DFT results

BaRhIrSn2 (I-4m2), (100) surface, 8.9 Å film / rMS-RPBEl / density of states within about 0.2 eV of the Fermi energy: 0.498 states/eV per atom
VGeO<sub>4</sub> (I4<sub>1</sub>md) / r²SCAN / volume: 10 Å³ per atom
FeMnZrP<sub>2</sub> (I-4m2), neutral manganese vacancy, 25-atom simulation cell / PBEsol+DMFT / largest long-lived d-shell local moment in the paramagnetic state: 0.292 μ_B / highest instantaneous on-site magnetic moment of the d electrons: 1.839 μ_B
K<sub>16</sub>BC<sub>15</sub> (P2) / HSE / calculated largest energy gap near the Fermi level: 2.074 eV / calculated occupied-unoccupied gap: 2.074 eV / largest local spin magnetic moment μ<sub>spin</sub>: 0.165 μ_B
LaGe<sub>5</sub> (Immm), aluminum-for-germanium substitution (10-fold site), 1 in every 20 substituted / r²SCAN+SOC (remark: doubtful: it includes the strain energy of another functional's geometry) / energy of substitution: -0.1 eV
Na<sub>2</sub>RbCsS<sub>2</sub> (P4mm), lead-for-sodium substitution, 1 in every 8 substituted / r²SCAN / calculated largest energy gap near the Fermi level: 1.396 eV / calculated occupied-unoccupied gap: 0.433 eV
Ta3Nb5P8 (Cm), Bi substituting for P (site 4 of 8), 1 in 16 / r²SCAN / a-axis length: 15.32 angstrom / b-axis lattice constant: 3.355 angstrom / cell parameter along the c axis: 11.98 angstrom / average of the 6 shortest interatomic distances from the doping site: 2.719 angstrom / atomic volume change ΔΩ/Ω<sub>0</sub>: 2.636 %
La5YC3Se3 (Cm) / HSE / electron effective mass m*: 0.36 m_0
GaIn<sub>2</sub>Sc<sub>6</sub>Al<sub>3</sub>N<sub>12</sub> (P-1) / r²SCAN / average nearest-neighbor distance around Ga (CN = 6): 2.168 angstrom
GaInNSb(100) slab (Pmn2<sub>1</sub>), 11.5 Å thick film / LDA / calculated minimum direct energy gap: 0.354 eV
Ga<sub>2</sub>Hf<sub>8</sub>C<sub>3</sub>N<sub>3</sub> (P-3m1), neutral interstitial carbon, 48-atom simulation cell, with respect to the elemental phases / GGA-PBEsol / formation energy E<sub>f</sub>: 2.0 eV
AlGa<sub>2</sub>InP<sub>4</sub> (Pmm2), germanium-for-indium substitution, 1 in every 4 substituted / HSE / calculated largest energy gap near the Fermi level: 1.564 eV / calculated occupied-unoccupied gap: 0.000 eV
Zn<sub>2</sub>HgS<sub>3</sub> (P2<sub>1</sub>) / GGA-PBEsol (remark: doubtful: it relaxed to a cell whose proportions differ from the given one's by over 8%) / calculated bandgap energy: 0.8 eV
AlCdCuTe<sub>3</sub> (Cm), manganese-for-copper substitution, 1 in every 6 substituted / r²SCAN+rVV10 (remark: doubtful: it includes the strain energy of another functional's geometry) / energy of substitution: 0.3 eV
Zn<sub>2</sub>RuHf<sub>3</sub> (P4/mmm) / MACE-MPA-0 (machine-learned potential) / volume: 18 Å³ per atom
Sc5Si3 (P63/mcm), Cd substituting for Sc (15-fold site), 1 in 20 / HSE (remark: doubtful: it includes the strain energy of another functional's geometry) / energy of substitution: 1.7 eV